We ran r2SCAN meta-GGA on V2Hf2O7 in C2/m, No. 12 and found that its ρ is 6.524 g/cm3, its mean NN distance is 1.956 Å, its a is 6.574 Å, its unit cell dimension b is 8.402 Å, its c is 5.319 Å and its β (conventional cell) is 98.44 deg. When Zr2SiC in P6_3/mmc, No. 194 is calculated with r2SCAN meta-GGA, the ρ is 5.697 g/cm3, the mean NN distance is 2.445 Å, the a is 3.324 Å, the c is 13.56 Å and the ⟨d⟩ from the Si site to its 6 NNs is 2.845 Å.